Computed values

At the r2SCAN ΔSCF on r2SCAN+rVV10 geometries level, a C atom (in C6H18N3Ti; bonded to 2 H, N and C; one of 2 alike) of the adsorbed product of the step N-Ti(NEtMe)3* + NH3 → N-Ti(NH2)(NEtMe)2* + HNEtMe (earlier: Ti(NEtMe)4 binds at N-H and loses NEtMe as HNEtMe) on (111) surface of TiN with a full NH overlayer where the next nitrogen layer would lie (adsorption density 1.08 nm⁻²) (remark: not checked against measurements; an idealized termination; the product may have lower forms; the hole is probably overscreened in this small cell) shows a core-level C 1s binding-energy shift (relative to C bonded to 2 H, N and C in gaseous Ti(NEtMe)4, after adding the adsorbate-free surface's work function) of -2.13 eV and a final-state (screening) part of the C 1s shift (relative to C bonded to 2 H, N and C in gaseous Ti(NEtMe)4, after adding the adsorbate-free surface's work function) of -1.26 eV. At the RPBE ΔSCF on r2SCAN+rVV10 geometries level, a C atom (in C14H20HfO; bonded to H, 2 C and Hf; one of 3 alike) of reacted Hf(MeCp)2Me(OMe) (rearranged) on clean Mo(110) surface (adsorption density 0.65 nm⁻²) (remark: not checked against measurements; other products may be lower) shows a core-level C 1s binding-energy shift (relative to C bonded to H, 2 C and Hf in gaseous Hf(MeCp)2Me(OMe), a weighted mean over 8 such atoms, after adding the adsorbate-free surface's work function) of -0.70 eV. According to r2SCAN ΔSCF on r2SCAN+rVV10 geometries, a C atom (in C2H7GaN; bonded to 2 H, C and Ga) of the adsorbed product of the step O-GaEt2* + NH3 → O-GaEt(NH2)* + C2H6 (earlier: GaEt3 binds at O-H and loses Et as C2H6) on OH-terminated α-cristobalite SiO2(101) bearing 4.9 single Si–OH groups per square nanometer (adsorption density 0.61 nm⁻²) (remark: not checked against measurements; the product may have lower forms) has a carbon 1s core-level binding energy shift relative to C with 2 H, C and Ga neighbours in gaseous triethylgallium of 0.46 eV, a ΔE_i for C 1s relative to C bonded to 2 H, C and Ga in gaseous GaEt3 of 0.96 eV and a final-state (screening) part of the C 1s shift (relative to C bonded to 2 H, C and Ga in gaseous GaEt3) of -0.50 eV. At the PBEsol ΔSCF on r2SCAN+rVV10 geometries level, a C atom (in C2H3O2; bonded to 2 O and C) of reacted acetic acid (split into C2H3O2 (on Si) and H (on N)) on amorphous Si3N4 with 4.3 F and 4.3 NH per nm² (coverage 0.86 per nm²) (remark: not checked against measurements; one small patch, and a learned potential made the glass; the surface is metastable, as it has a lower form; other products may be lower; less sure, as electrons probably drifted into a level that the hole pulls down) shows a C 1s core-level shift (CLS) from the line of C with bonds to 2 O and to C in gas-phase AcOH of -1.30 eV. According to HSE06 ΔSCF on r2SCAN geometries, Ti_Si–C_i in 4H-SiC (P63mc) (4H polytype, charge -2, on the Si site with 4 C at 1.88 to 1.89 Å and the C site with 4 Si at 1.88 to 1.90 Å, atom: C with 1 C at 1.46 Å, 2 Si at 1.73 to 1.85 Å and 1 Ti at 1.96 Å, part of the defect) (remark: such values missed their lab check) has a C 1s BE shift referenced to the mean over C sites in the pristine host of -2.43 eV. At the RPBE ΔSCF on r2SCAN+rVV10 geometries level, a C atom (bonded to 2 H and 2 C; one of 2 alike) of intact adsorbed Ru(EtCp)2 on clean Pd(111) surface (adsorption density 0.95 nm⁻²) (remark: not checked against measurements; partly dissociated, with a bond stretched by over 18%) shows a core-level C 1s binding-energy shift (relative to C bonded to 2 H and 2 C in gaseous Ru(EtCp)2, after adding the adsorbate-free surface's work function) of -0.74 eV. According to HSE06 ΔSCF on r2SCAN+rVV10 geometries, a C atom (in C7H12NOZr; bonded to H, 2 C and Zr; one of 5 alike) of the adsorbed product of the step O-Zr(C5H5)(NMe2)2* + H2O → O-Zr(C5H5)(NMe2)(OH)* + HNMe2 (earlier: ZrCp(NMe2)3 binds at O-H and loses NMe2 as HNMe2) on hexagonal La2O3(0001) hydroxylated to 10.0 OH groups/nm² (adsorption density 0.83 nm⁻²) (remark: not checked against measurements; one of several forms of this termination; the surface is metastable, as it has a lower form; the product may have lower forms; a little less sure, as it converged slowly) has a shift in C 1s binding energy relative to the C with H, 2 C and Zr neighbours in gaseous ZrCp(NMe2)3 of -1.74 eV. According to RPBE ΔSCF on r2SCAN+rVV10 geometries, a C atom (bonded to H and 2 C, and to W of the surface; C-C 1.47 to 1.49 Å, C-surface W 2.11 Å) of intact adsorbed Mo(C6H6)2 on clean W(110) surface (adsorption density 0.88 nm⁻²) (remark: not checked against measurements; partly dissociated, with a bond stretched by over 18%) has a core-level C 1s binding-energy shift (relative to C bonded to H, 2 C and Mo in gaseous Mo(C6H6)2, after adding the adsorbate-free surface's work function) of -1.22 eV. According to PBEsol ΔSCF on r2SCAN+rVV10 geometries, a C atom (bonded to 2 H, N and C; C-N 1.50 Å, C-C 1.52 Å; one of 2 alike) of intact adsorbed SiH2(NEt2)2 on amorphous InGaZnO4 surface at a coverage of 6.9 OH per nm² (adsorption density 0.43 nm⁻²) (remark: not checked against measurements; one small patch, and a learned potential made the glass; the surface is metastable, as it has a lower form; at best metastable, as a reacted form is lower; a bond of the surface opens) has a ΔBE C 1s vs. C bonded to 2 H, N and C in SiH2(NEt2)2(g) of -0.88 eV. At the HSE06 ΔSCF on r2SCAN+rVV10 geometries level, a C atom (bonded to H and 2 C) of intact adsorbed acetylacetone (enol) on fluorinated anatase TiO2 (101), terminal F density 5.2 nm⁻², bridging F density 5.2 nm⁻² (adsorption density 0.86 nm⁻²) (remark: not checked against measurements; a bond of the surface opens) shows a shift in carbon 1s binding energy from that of carbon bonded to hydrogen and 2 carbon atoms in acetylacetone vapour of 1.31 eV. According to RPBE ΔSCF on r2SCAN+rVV10 geometries, a C atom (bonded to 3 F and C) of intact adsorbed CF3COOH on clean Co(0001) surface (adsorption density 1.19 nm⁻²) (remark: not checked against measurements) has a vacuum-referenced C 1s binding-energy shift (work function of the adsorbate-free surface added) vs. gas-phase CF3COOH (C bonded to 3 F and C) of -2.67 eV. According to r2SCAN ΔSCF on r2SCAN+rVV10 geometries, a C atom (bonded to 3 F and C; C-F 1.33 to 1.36 Å, C-C 1.51 Å) of intact adsorbed hexafluoroacetylacetone (enol) on HfO2(001) (monoclinic, clean surface) (adsorption density 0.95 nm⁻²) (remark: not checked against measurements; the surface is metastable, as it has a lower form; at best metastable, as a reacted form is lower; a bond of the surface opens) has a chemical shift of the carbon 1s binding energy relative to carbon bound to 3 F and C in Hhfac vapour, with its heavy neighbours 1.32, 1.34, 1.35 and 1.54 Å away of -0.78 eV, an initial-state part of the C 1s shift (relative to C bonded to 3 F and C in gaseous Hhfac, 1.32, 1.34, 1.35 and 1.54 Å from its heavy neighbours) of 0.23 eV and a final-state (screening) part of the C 1s shift (relative to C bonded to 3 F and C in gaseous Hhfac, 1.32, 1.34, 1.35 and 1.54 Å from its heavy neighbours) of -1.01 eV. At the r2SCAN ΔSCF on r2SCAN+rVV10 geometries level, a C atom (bonded to 3 H and In; C-In 2.17 Å) of intact adsorbed InMe3 on clean GaN(10-10) surface (adsorption density 1.01 nm⁻²) (remark: not checked against measurements; at best metastable, as a reacted form is lower) shows a shift in carbon 1s binding energy from that of carbon bonded to 3 H and In in trimethylindium vapour of -1.10 eV, an initial-state term of the C 1s BE shift, ref. C bonded to 3 H and In in gaseous InMe3 of 0.17 eV and a relaxation contribution to the C 1s BE shift relative to C bonded to 3 H and In in the free InMe3 molecule of -1.27 eV. According to HSE06 ΔSCF on r2SCAN+rVV10 geometries, a C atom (in C5H8O2; bonded to 3 H and C; one of 2 alike) of reacted acetylacetone (enol) (inserted into a surface Ge-Si bond) on Si0.5Ge0.5(100) with every Si–Ge dimer saturated by OH (on Si) and H (on Ge), adjacent dimers in a row oppositely oriented (adsorption density 0.82 nm⁻²) (remark: not checked against measurements; one random arrangement of the alloy; other products may be lower) has a C 1s chemical shift relative to C bonded to 3 H and C in gas-phase Hacac, mean of 2 such atoms of -2.22 eV. According to RPBE ΔSCF on r2SCAN+rVV10 geometries, a C atom (bonded to 2 H, O and C) of intact adsorbed EtOH on clean Ta(110) surface (adsorption density 0.81 nm⁻²) (remark: not checked against measurements; at best metastable, as a reacted form is lower) has a core-level C 1s binding-energy shift (relative to C bonded to 2 H, O and C in gaseous EtOH, after adding the adsorbate-free surface's work function) of -1.10 eV. According to PBEsol ΔSCF on r2SCAN+rVV10 geometries, a C atom (in C7H9Ru; bonded to H, 2 C and Ru; one of 4 alike) of the adsorbed product of the step Ru(EtCp)2 → Ru(EtCp)* + EtCp* on Ru(0001)-p(2×2)-O (θ = 1/4, hcp sites) (adsorption density 0.99 nm⁻²) (remark: not checked against measurements; the product may have lower forms) has a core-level C 1s binding-energy shift (relative to C bonded to H, 2 C and Ru in gaseous Ru(EtCp)2, the lower in binding energy of 2 such, after adding the adsorbate-free surface's work function) of 0.25 eV. At the PBEsol ΔSCF on r2SCAN+rVV10 geometries level, a C atom (in C2H7NSi; bonded to 3 H and N; one of 2 alike) of reacted SiH3(NMe2) (split into C2H7NSi (on Ir and O), H (on Ir) and OH (with O from the slab, with no bond to the surface)) on Ir(111), with a quarter layer of O in fcc hollows (2×2) (coverage 0.98 per nm²) (remark: not checked against measurements; other products may be lower) shows a core-level C 1s binding-energy shift (relative to C bonded to 3 H and N in gaseous SiH3(NMe2), after adding the adsorbate-free surface's work function) of -0.95 eV. According to HSE06 ΔSCF on r2SCAN+rVV10 geometries, a C atom (in C4H10AlO2; bonded to H, O and 2 C) of the adsorbed product of the step O-AlMe(OiPr)* + H2O2 → O-Al(OMe)(OiPr)* + H2O (earlier: AlMe2(OiPr) monomer binds at O-H and loses Me as CH4) on hydroxylated α-Al2O3(0001) (15.3 bridging OH/nm²) (adsorption density 0.73 nm⁻²) (remark: not checked against measurements; the product may have lower forms) has a C 1s core-level shift with respect to C bound to H, O and 2 C in gas-phase dimethylaluminum isopropoxide of -1.83 eV. At the PBEsol ΔSCF on r2SCAN+rVV10 geometries level, a C atom (bonded to H and 2 C, and to Cu of the surface; one of 3 alike) of intact adsorbed Ru(EtCp)2 on clean Cu(100) surface (adsorption density 0.99 nm⁻²) (remark: not checked against measurements; partly dissociated, with a bond stretched by over 18%) shows a core-level C 1s binding-energy shift (relative to C bonded to H, 2 C and Ru in gaseous Ru(EtCp)2, a mean over 3 such atoms, after adding the adsorbate-free surface's work function) of -0.92 eV. At the HSE06 ΔSCF on r2SCAN+rVV10 geometries level, a C atom (in C4H13N2Si; bonded to 3 H and N; one of 4 alike) of the adsorbed product of the step O-H* + SiH(NMe2)3 → O-SiH(NMe2)2* + HNMe2 on hydroxylated (111) surface of bixbyite-type In2O3 with a bridging OH coverage of 3.4 nm⁻² (adsorption density 0.56 nm⁻²) (remark: not checked against measurements; the product may have lower forms) shows a C 1s BE shift relative to C coordinated to 3 H and one N in tris(dimethylamino)silane (TDMAS) vapor of -0.97 eV. According to HSE06 ΔSCF, a C atom (bonded to 1 N at 1.54 Å and 3 Si at 1.92 to 2.08 Å; bonded to the added N; 1.3 Å into the 4H-SiC from the interface at the Si face (0001) of 4H-SiC) at a Si dangling bond (backed by three C) with N in place of the Si (charge +1; spin moment 1 μB; 1.2 Å into the 4H-SiC from the interface at the Si face (0001) of 4H-SiC) in a stack of SiO2 on the polar faces of 4H-SiC (remark: atoms' shifts narrowly missed their lab check; one small model of the interface; the mean of any spin-split line) has a ΔBE(C 1s) vs. the interior average of defect-free 4H-SiC of 2.42 eV. At the PBEsol ΔSCF on r2SCAN+rVV10 geometries level, a C atom (bonded to H and 2 C, and to Ni of the surface; one of 2 alike) of adsorbed MgCp2 (with a ligand detached from its metal) on clean NiSi(010) (Pnma setting, b the shortest axis) (adsorption density 0.89 nm⁻²) (remark: not checked against measurements; the thin slab distorts; the surface is metastable, as it has a lower form; partly dissociated, with a bond stretched by over 18%; at best metastable, as a reacted form is lower) shows a core-level C 1s binding-energy shift (relative to C bonded to H, 2 C and Mg in gaseous MgCp2, after adding the adsorbate-free surface's work function) of -1.05 eV. According to RPBE ΔSCF on r2SCAN+rVV10 geometries, a C atom (in a molecule with no bond to the surface; bonded to H, N and 2 C; one of 2 alike) of intact adsorbed SiH3(NiPr2) on clean Rh(111) surface (adsorption density 1.01 nm⁻²) (remark: not checked against measurements; at best metastable, as a reacted form is lower) has a core-level C 1s binding-energy shift (relative to C bonded to H, N and 2 C in gaseous SiH3(NiPr2), after adding the adsorbate-free surface's work function) of -1.27 eV. According to PBEsol ΔSCF on r2SCAN+rVV10 geometries, a C atom (bonded to 2 H, C and Al, and to Zr of the surface) of intact adsorbed AlEt3 on ZrO2(-111) (monoclinic, clean surface) (adsorption density 0.75 nm⁻²) (remark: not checked against measurements) has a C 1s BE shift from C bound to 2 H, C and Al in gas-phase TEAl of -0.76 eV.